{"formula": "In2Al2P3Sb", "sg": "R3m, No. 160", "case": "biaxially strained by -1% in the (11-20) plane", "xc": "r²SCAN", "strain energy per atom [meV per atom]": 2.225, "average in-plane stress (σxx + σyy)/2 (tensile > 0) [GPa]": -1.425}
{"formula": "Sn2SiGe5", "sg": "Cm", "case": "+3% biaxial strain in the (001) plane, other dimensions held", "xc": "HSE06", "strain energy per atom [meV per atom]": 22.78, "average in-plane stress (σxx + σyy)/2 (tensile > 0) [GPa]": 4.186}
{"formula": "Al2NP", "sg": "R3m, No. 160", "case": "biaxially strained by -4.5% in the (0001) plane", "xc": "rSCAN", "strain energy per atom [meV per atom]": 50.24, "average in-plane stress (σxx + σyy)/2 (tensile > 0) [GPa]": -12.38}
{"formula": "AcScTeO6", "sg": "P312, No. 149", "case": "+2% axial strain in the [0001] direction", "xc": "MACE-MPA-0+D3(BJ) (machine-learned potential)", "strain energy per atom [meV per atom]": 2.144, "stress along the uniaxial loading direction (positive for tension) [GPa]": 2.362}
{"formula": "MgMoN2", "sg": "P63/mmc", "case": "-3% biaxial strain in the (10-10) plane", "xc": "SevenNet-0 (machine-learned potential)", "strain energy per atom [meV per atom]": 27.32, "average in-plane stress (σxx + σyy)/2 (tensile > 0) [GPa]": -15.21}
{"formula": "Ga2AlBN4", "sg": "P-42m, No. 111", "case": "biaxially strained by +0.75% in the (001) plane", "xc": "PET-OMAD-S (machine-learned potential)", "strain energy per atom [meV per atom]": 1.169, "average in-plane stress (σxx + σyy)/2 (tensile > 0) [GPa]": 2.581}
{"formula": "10H-ZnS", "sg": "P63mc", "case": "+1.5% biaxial strain in the (11-20) plane, other dimensions held", "xc": "Stillinger-Weber (force field)", "strain energy per atom [meV per atom]": 4.323, "average in-plane stress (σxx + σyy)/2 (tensile > 0) [GPa]": 2.225}
{"formula": "GaAl4P5", "sg": "I-4, No. 82", "case": "+1% biaxial strain in (110), no Poisson relaxation", "xc": "TM", "remark": "doubtful: the cell isn't fully relaxed", "strain energy per atom [meV per atom]": 2.684, "average in-plane stress (σxx + σyy)/2 (tensile > 0) [GPa]": 2.027}
{"formula": "Mg2ZnAs2", "sg": "P3m1, No. 156", "case": "biaxially strained by -2.25% in the (0001) plane", "xc": "PET-MAD-S 1.6 (machine-learned potential)", "strain energy per atom [meV per atom]": 9.847, "average in-plane stress (σxx + σyy)/2 (tensile > 0) [GPa]": -3.603}
{"formula": "wurtzite beryllium sulfide", "case": "+2% biaxial strain in (0001), no Poisson relaxation", "xc": "r²SCAN", "strain energy per atom [meV per atom]": 8.405, "average in-plane stress (σxx + σyy)/2 (tensile > 0) [GPa]": 4.591}
{"formula": "Y2C3N6", "sg": "C2/m", "case": "-1.5% biaxial strain in the (001) plane", "xc": "PET-OMAD-S (machine-learned potential)", "strain energy per atom [meV per atom]": 2.840, "average in-plane stress (σxx + σyy)/2 (tensile > 0) [GPa]": -2.495}
{"formula": "Ga2S2Te", "sg": "I41md, No. 109", "case": "-1.5% axial strain in the [100] direction", "xc": "WC", "strain energy per atom [meV per atom]": 1.062, "stress along the uniaxial loading direction (positive for tension) [GPa]": -0.796}
{"formula": "HgMg3Se3Te", "sg": "P3m1, No. 156", "case": "biaxially strained by +2.4% in the (11-20) plane", "xc": "PBEsol", "strain energy per atom [meV per atom]": 6.073, "average in-plane stress (σxx + σyy)/2 (tensile > 0) [GPa]": 1.474}
{"formula": "V4CrFe", "sg": "P4/mmm, No. 123", "case": "biaxially strained by +2% in the (001) plane", "xc": "PET-OMAD-S (machine-learned potential)", "strain energy per atom [meV per atom]": 11.29, "average in-plane stress (σxx + σyy)/2 (tensile > 0) [GPa]": 7.374}
{"formula": "Ba3MoO6", "sg": "C2/m, No. 12", "case": "biaxially strained by -0.75% in the (001) plane", "xc": "SevenNet-l3i5 (machine-learned potential)", "strain energy per atom [meV per atom]": 0.637, "average in-plane stress (σxx + σyy)/2 (tensile > 0) [GPa]": -0.768}
{"formula": "wurtzite AlAs", "sg": "P63mc", "case": "+2.4% uniaxial strain along [0001]", "xc": "PBEsol", "strain energy per atom [meV per atom]": 5.306, "stress along the uniaxial loading direction (positive for tension) [GPa]": 3.100}
{"formula": "vulcanite CuTe", "sg": "Pmmn", "case": "+3% biaxial strain in the (001) plane", "xc": "rVV10", "remark": "doubtful", "strain energy per atom [meV per atom]": 8.171}
{"formula": "CdAlGaSe3Te", "sg": "P1, No. 1", "case": "biaxially strained by +1.5% in the (100) plane", "xc": "LDA", "strain energy per atom [meV per atom]": 2.716, "average in-plane stress (σxx + σyy)/2 (tensile > 0) [GPa]": 1.081}
{"formula": "Be2Sn2PAs3", "sg": "C2, No. 5", "case": "biaxially strained by -1.5% in the (001) plane", "xc": "PET-OMAD-S (machine-learned potential)", "strain energy per atom [meV per atom]": 3.854, "average in-plane stress (σxx + σyy)/2 (tensile > 0) [GPa]": -1.935}
{"formula": "MgZnGeS4", "sg": "I-4", "case": "+2.4% uniaxial strain along [110], other dimensions held", "xc": "PBEsol", "strain energy per atom [meV per atom]": 2.915, "stress along the uniaxial loading direction (positive for tension) [GPa]": 1.797}
{"formula": "copper metavanadate", "sg": "P-1, No. 2", "case": "-1% axial strain in the [001] direction", "xc": "MACE-MPA-0+D3(BJ) (machine-learned potential)", "strain energy per atom [meV per atom]": 0.229, "stress along the uniaxial loading direction (positive for tension) [GPa]": -0.625}
{"formula": "Ta4Au", "sg": "Fmmm, No. 69", "case": "biaxially strained by -3% in the (010) plane", "xc": "PET-OMAD-S (machine-learned potential)", "strain energy per atom [meV per atom]": 23.03, "average in-plane stress (σxx + σyy)/2 (tensile > 0) [GPa]": -7.511}
{"formula": "InS", "sg": "Pnnm", "case": "-3.6% biaxial strain in the (100) plane, other dimensions held", "xc": "vdW-DF2", "strain energy per atom [meV per atom]": 20.52, "average in-plane stress (σxx + σyy)/2 (tensile > 0) [GPa]": -3.454}
{"formula": "wurtzite zinc telluride", "sg": "P63mc, No. 186", "case": "+1.5% biaxial strain in (10-10), no Poisson relaxation", "xc": "PET-MAD-S 1.6 (machine-learned potential)", "strain energy per atom [meV per atom]": 4.427, "average in-plane stress (σxx + σyy)/2 (tensile > 0) [GPa]": 1.593}